First-principles data

* CaMgSn2P4O16 [C2/m]: HSE06 hybrid DFT onset of the high-absorption region (α ≥ 10/μm) 6.656 eV, reflectance at 589 nm 5.959 %, index of refraction at 589 nm 1.646, imaginary part of the refractive index at 589 nm 0.000, index of refraction at 193 nm 1.936, imaginary part of the refractive index at 193 nm 0.065
* MnCa₂I₆ [R-3, rhombohedral], two-dimensional crystal, layer count 1: optB88-vdW (remark: doubtful: it includes the strain energy of another functional's geometry) heat of formation -1.61 eV/atom